rev-vdW-DF2 gives the CH$_2$ adsorbate on the RhAl(110) slab with mixed Al–Rh termination and a pre-existing adlayer of 7.9 CH$_3$ units per nm² (1.01 nm² cell) a shortest bond from adsorbate C to surface Al of 2.08 Å, a shortest bond from adsorbate C to surface Rh of 2.40 Å and a C-H bond length within the adsorbate of 1.11 Å.
rev-vdW-DF2 gives surface-bound CHCCHCHC on aluminum-terminated Ni$_2$Al$_3$(10$\bar{1}$1) a shortest bond from adsorbate C to surface Al of 2.01 Å, a longest C-C bond length within the adsorbate of 1.50 Å and a C-H bond length within the adsorbate of 1.10 Å.